Ru3Pt5Al8 (Pm-3m) by PET-OMat-S (machine-learned potential) -> heat of formation -0.90 eV per atom